Simulation summary

Compound  Symmetry  System  Functional  Strain perpendicular to the (0001) plane [%]
rhombohedral SnSi$_{6}$C$_{7}$  R3m  -1% (0001) biaxial strain  r²SCAN  0.212
h-boron nitride  -  +1.5% (0001) biaxial strain  rev-vdW-DF2  0.246
MgZn4O5  R3m  +3% biaxial strain in the (0001) plane  PBE  -2.175
rhombohedral NiCo$_{3}$Ge$_{4}$  R3  +0.8% (0001) biaxial strain  PBEsol  -0.604
NiAs-type manganese selenide  P6$_{3}$/mmc  +3% (0001) biaxial strain  PBE  -2.116
trigonal V$_{2}$STe$_{2}$  P3m1  -2.4% (0001) biaxial strain  PBE  0.607
rhombohedral TiMg$_{2}$GeO$_{6}$  R3  +0.5% (0001) biaxial strain  PBEsol  -0.330
trigonal Mg$_{3}$Se$_{2}$Te  P3m1  -1.5% (0001) biaxial strain  PBEsol  1.489
GeBiSbTe4  R3m  biaxially strained by -2% in the (0001) plane  PBEsol  2.387
hexagonal Mg$_{7}$Li  P$\bar{6}$m2  -0.5% (0001) biaxial strain  PBEsol  0.241
trigonal Mg$_{2}$STe  P3m1  +1% (0001) biaxial strain  PBEsol  -1.155
Al4HfZrC5  R3m  -2% biaxial strain in the (0001) plane  PBEsol  0.914
trigonal VMoS$_{3}$Se  P3m1  -2.4% (0001) biaxial strain  PBE+D3(BJ)  0.973
trigonal Al$_{2}$TaTi  P3m1  -1.2% (0001) biaxial strain  PBE  0.679
InAl3As4  R3m  -1.6% biaxial strain in the (0001) plane  PBE  0.827
trigonal SnSi$_{4}$C  P3m1  +0.8% (0001) biaxial strain  r²SCAN  -0.310
rhombohedral Zn$_{2}$Mg$_{3}$O$_{5}$  R$\bar{3}$m  -1.5% (0001) biaxial strain  PBE  0.780
trigonal PbSbAsO$_{6}$  P312  +2% (0001) biaxial strain  PBE  -1.849
trigonal Al$_{3}$P$_{2}$As  P$\bar{3}$m1  +1% (0001) biaxial strain  r²SCAN  -0.718
1T-titanium diselenide  P$\bar{3}$m1  +1.6% (0001) biaxial strain  rev-vdW-DF2  -0.875
nitratine (sodium nitrate)  R$\bar{3}$c  -0.75% (0001) biaxial strain  PBEsol  0.911
Sn2Sb2Te5  R3m  +1% biaxial strain in the (0001) plane  r2SCAN+rVV10  -1.110
LiBiO3  R-3c  +2% biaxial strain in the (0001) plane  PBE  -1.726
rhombohedral Al$_{3}$GaInAs$_{5}$  R3m  -0.75% (0001) biaxial strain  PBE  0.369
hexagonal SnMo$_{3}$S$_{8}$  P$\bar{6}$m2  -0.5% (0001) biaxial strain  r2SCAN+D3(BJ)  0.180
Hg2AsF  P-6m2  -0.75% biaxial strain in the (0001) plane  PBE  0.336
rhombohedral CrTi$_{4}$C$_{5}$  R$\bar{3}$m  -1% (0001) biaxial strain  PBE  0.588
rhombohedral NbScPS$_{2}$  R3m  -1% (0001) biaxial strain  PBE+D3(BJ)  0.604
trigonal Pt$_{4}$TiTe$_{6}$Se$_{4}$  P3m1  -1.2% (0001) biaxial strain  rev-vdW-DF2  1.713
NbHfO4  R-3m  biaxially strained by -1% in the (0001) plane  PBEsol  1.349
rhombohedral Al$_{2}$BaB$_{2}$O$_{7}$  R32  -1.5% (0001) biaxial strain  PBEsol  1.819
rhombohedral indium sulfide  R$\bar{3}$c  +2.4% (0001) biaxial strain  PBE  -2.055